Calculated properties

| Crystal | Space group | Theory | Remark | Bulk modulus K [GPa] |
|---|---|---|---|---|
| LiZrAu4 | F-43m | MACE-MPA-0 (machine-learned potential) | - | 108 |
| Ti2CrCo | Fm-3m | DFT-r2SCAN | doubtful | 102 |
| CdZn4Te5 | Cm | SevenNet-l3i5 (machine-learned potential) | - | 42 |
| Sr2NH | P-3m1 | DFT-HSE06 | - | 40 |